DFT results

Task: estimate the DFT-r2SCAN result for LiBGeO4 (I-4) (remark: doubtful: it includes the strain energy of another functional's geometry).
Answer: E_f -2.23 eV atom⁻¹

Q: What does LAK give for AuAg₃Sn₄ (No. 10) (remark: doubtful: it includes the strain energy of another functional's geometry)?
A: The E_f is 0.24 eV atom⁻¹.